{"compound": "ordered Ge0.875Si0.125", "space_group": "Pm, no. 6", "system": "Va_Ge^{×} center (site 4 of 7), supercell size: 32 atoms", "method": "r²SCAN", "mean outward NN displacement Δr around the defect [Å]": -0.262, "greatest distance moved by any host atom [Å]": 0.407}
{"compound": "FeNi5", "space_group": "P4/mmm", "system": "(110) surface, 3.5 Å film", "method": "GGA-PBEsol", "work function φ [eV]": 5.00}
{"compound": "delafossite CuGaO2", "space_group": "R-3m", "lab value": "a = 2.977, c = 17.171 Å (delafossite)", "method": "HSE", "cell parameter a [Å]": 2.984, "c-axis lattice parameter [Å]": 17.18}
{"compound": "WCo4Al", "space_group": "P-3m1, no. 164", "system": "(10-10) surface plane, 4.0-Å-thick slab", "method": "HISS", "magnetic moment [Bohr magnetons per atom]": 1.38}
{"compound": "FeCo3Pd2", "space_group": "P3m1, no. 156", "system": "(11-20) surface plane, 5.2-Å-thick slab", "method": "r²SCAN", "surface formation energy [J/m²]": 1.91}
{"compound": "Cd3Hg2S4Se", "space_group": "F222", "method": "r²SCAN", "calculated widest gap in the density of states around E_F [eV]": 0.503, "calculated E_LUMO − E_HOMO [eV]": 0.503}
{"compound": "PdWP2", "space_group": "P63/mmc, no. 194", "system": "Bi_P center, substituted fraction x = 1/16", "method": "r2SCAN+SOC", "remark": "doubtful: it includes the strain energy of another functional's geometry", "energy of substitution [eV]": 2.61}
{"compound": "Na4SnSe4", "space_group": "P-421c, no. 114", "system": "(0 0 1) surface plane, 14.5-Å-thick slab", "method": "PET-MAD-S 1.6 (machine-learned potential)", "surface formation energy [J/m²]": 0.35}
{"compound": "Zn3CoTe4O12", "space_group": "P-1", "method": "GGA-PBEsol", "polycrystalline longitudinal elastic wave velocity v_l [km/s]": 5.096, "isotropic aggregate V_S [km/s]": 2.735, "Debye temperature (elastic) [K]": 399.5}
{"compound": "AgZn3InS5", "space_group": "P1", "system": "Mg substituting for Zn (site 1 of 6), 1 in 12", "method": "r²SCAN", "energy of substitution [eV]": -1.32}
{"compound": "Ta2Mo2C3", "space_group": "C2/m, no. 12", "method": "PBEsol+DMFT", "largest paramagnetic-state d-shell local moment at long times [μB]": 0.072, "max. instantaneous d moment [μB]": 1.740, "ratio of the quasiparticle effective mass to the band mass": 1.063}
{"compound": "HfAs", "space_group": "Cmcm, no. 63", "system": "(0 0 1) surface plane, 17.5-Å-thick slab", "method": "HISS", "remark": "doubtful: it includes the strain energy of another functional's geometry", "surface formation energy [J/m²]": 1.90}
{"compound": "ordered Sn0.1875Ge0.6875Si0.125", "space_group": "P3m1, no. 156", "system": "Va_Ge^{×} center (site 6 of 11), supercell size: 48 atoms", "method": "WC", "remark": "doubtful", "net spin magnetization integrated over the cell [μB]": 0.227, "max. atomic spin moment m_s [μB]": 0.040}
{"compound": "CuP4", "system": "(010) film, ~7 Å thick, outermost P replaced by Sb", "method": "HSE", "average DOS within approximately ±0.2 eV of the Fermi level [states/eV per atom]": 0.333}
{"compound": "KGeVCl6", "space_group": "P312, no. 149", "method": "r²SCAN", "magnetic moment [Bohr magnetons per atom]": 0.22}
{"compound": "Nb2CrFe2Ru", "space_group": "C2/m, no. 12", "method": "PET-OMat-S (machine-learned potential)", "volume per atom [Å³ per atom]": 13.9}